Calculated properties

Ti2Ni3Si4(11-20) surface [#164], slab thickness = 7.6 Å by HSE12s (remark: doubtful: it includes the strain energy of another functional's geometry) → γ_surf 1.86 J m-2
LaAgCuGe2(100) surface [#119], slab thickness = 6.4 Å by DFT (PBEsol) → γ_surf 1.37 J m-2